{"formula": "Mg2AsI6Br", "sg": "P-3, #147", "xc": "r2SCAN with independent particles and HSE06's gap", "Abbe number (ν_d)": 13.4, "polarization anisotropy of the absorption onset [eV]": 0.10, "ε_∞ (IPA)": 3.73, "maximum theoretical power conversion efficiency (PCE) of a solar absorber layer 500 nm thick [%]": 1.7, "linear absorption coefficient at a wavelength of 589 nm [per μm]": 0.00}
{"formula": "Pb2ZnO3", "sg": "Cmc21", "xc": "r2SCAN with independent particles and HSE06's gap", "Abbe number (ν_d)": 15.5, "polarization anisotropy of the absorption onset [eV]": 0.40, "ε_∞ (IPA)": 4.50, "maximum theoretical power conversion efficiency (PCE) of a solar absorber layer 500 nm thick [%]": 0.6, "linear absorption coefficient at a wavelength of 589 nm [per μm]": 0.00}
{"formula": "GaN", "xc": "r2SCAN with independent particles and HSE06's gap", "Abbe number (ν_d)": 22.2, "polarization anisotropy of the absorption onset [eV]": 0.02, "ε_∞ (IPA)": 4.94, "maximum theoretical power conversion efficiency (PCE) of a solar absorber layer 500 nm thick [%]": 2.6, "linear absorption coefficient at a wavelength of 589 nm [per μm]": 0.00, "experiment": "electronic permittivity = 5.35 (wurtzite, high-frequency)"}